Crystal & Space group & Case & Method & Remark & Result \\
\hline
4H-SiC & P6$_{3}$mc, no. 186 & nitrogen–vacancy defect pair (N$_\text{C}$–V$_\text{C}$), 4H polytype, charge 0, Cs symmetry, atom: the defect's N, with 3 Si as neighbours & PBEsol at r²SCAN's lattice & - & ω$_{E}$ (stiffest axis, all other atoms clamped) 690 cm^-1 \\
c-Si & - & carbon–platinum defect pair (C$_\text{Si}$–Pt$_\text{Si}$), charge -1, Cs but nearly C3v symmetry, atom: the defect's C, with 3 Si and 1 Pt as neighbours & DFT (r2SCAN) & - & ω$_{E}$ (stiffest axis, all other atoms clamped) 607 cm^-1; Einstein wavenumber along the intermediate principal axis (all other atoms fixed) 604 cm^-1; Einstein-oscillator wavenumber ν̃_E for one atom vibrating along its axis of smallest force constant in an otherwise rigid lattice 482 cm^-1 \\
alpha-quartz SiO2 & P3221 & interstitial O next to interstitial O, charge -2, C1 symmetry, atom: the other of the defect's two O, with 1 O and 1 Si as neighbours & DFT (r2SCAN) & further local modes may be missing & ω$_{E}$ (stiffest axis, all other atoms clamped) 712 cm^-1; Einstein wavenumber along the intermediate principal axis (all other atoms fixed) 610 cm^-1; Einstein-oscillator wavenumber ν̃_E for one atom vibrating along its axis of smallest force constant in an otherwise rigid lattice 383 cm^-1 \\